Calculated properties

Task: estimate the r2SCAN+rVV10 result for a surface O atom (bonded to Ru, and to B of the adsorbate; 0.9 Å above the adsorbate-free surface's top heavy atom) beside reacted BCl3 (split into BCl2 (on O and Ru) and Cl (on Ru)) on Ru(0001)-p(2×2)-O (θ = 1/4, hcp sites) (at a coverage of 0.99/nm²) (remark: other products may be lower).
Answer: d(O–Ru) 2.04 Å and substrate–adsorbate bond distance d(O–B) 1.29 Å